compound, space group, case, theory, bulk modulus [GPa], experiment
Hg6S3SeTe2, "Cm, monoclinic", -, Stillinger-Weber (force field), 54, -
NaBaZnSb, F-43m, -, PET-OMat-S+D3(BJ) (machine-learned potential), 27, -
Mo6SnGa, "P4/mmm, tetragonal", -, r2SCAN, 228, -
La2S2HF, P-6m2, on the lattice of La2Se2HF, PET-MAD-S 1.6+D3(BJ) (machine-learned potential), 62, -
NaLiTa2S4, P-3m1, -, PET-OMAD-S (machine-learned potential), 81, -
Ti2TaAl, "P4/mmm, tetragonal", -, MACE-MPA-0 (machine-learned potential), 128, -
Li5PTe, "P4/mmm, tetragonal", -, MACE-MPA-0 (machine-learned potential), 40, -
SC16 AlAs, -, -, PET-OMat-S (machine-learned potential), 64, "AlAs (zincblende, F-43m): bulk modulus = 74.4 GPa"